First-principles data

PBEsol gives Sn6GaGe8C3 (Cm, #8) (near pair) (remark: doubtful) an interaction energy of the pair (negative for attraction) of 0.054 eV.